First-principles data

Task: estimate the r²SCAN result for Cr3Al2C (space group P4_132).
Answer: modulus of rigidity 101 GPa and elastic modulus (E) 240 GPa

Task: estimate the r2SCAN+U+rVV10 result for LiV3OF11 (space group P2_1).
Answer: modulus of rigidity 24 GPa and elastic modulus (E) 58 GPa

Task: estimate the r2SCAN+rVV10 result for MnS2 (space group I-42d).
Answer: modulus of rigidity 8 GPa and elastic modulus (E) 22 GPa

Q: What does r²SCAN give for cementite-type Co3C?
A: The modulus of rigidity is 72 GPa and the elastic modulus (E) is 198 GPa.

Experimentally, BeB2 (P6/mmm) has a shear modulus of 154 GPa (ceramic, contains a small amount of Be2B, sample density 2.25 g/cm3).
Q: What does r²SCAN give for BeB2 (space group F-43m)?
A: The modulus of rigidity is 230.2 GPa and the elastic modulus (E) is 513 GPa.

Q: What does r²SCAN give for AgIn(SeO4)2 (space group C2/m)?
A: The modulus of rigidity is 20 GPa and the elastic modulus (E) is 52 GPa.

Task: estimate the r²SCAN result for Be6SiC4 (space group P-4m2).
Answer: modulus of rigidity 234 GPa and elastic modulus (E) 512 GPa

Q: What does r²SCAN give for SbF3 (space group Ama2)?
A: The modulus of rigidity is 8 GPa and the elastic modulus (E) is 22 GPa.